When interstitial C near the interface of nitrided SiO2 on the polar faces of 4H-SiC (1.2 Å into the amorphous SiO2 from interface 1, the Si face, (0001), of 4H-SiC against nitrided SiO2, bonded to 1 C + 1 H at charge +2, bonded to 1 C + 1 H + 2 Si at charge -2) is calculated with HSE06 (remark: one site in one model; one charge is only metastable; the defect moves or rebonds away from this site; this method missed its lab check; includes rebonding), the vertical transition level for charge -1 to 0 above the VBM of 4H-SiC is 1.47 eV, the reorganisation energy released in charge state 0 after vertical charge transition from -1 is 1.69 eV and the mass-weighted displacement ΔQ between charge states 0 and -1 is 11.3 amu^½ Å.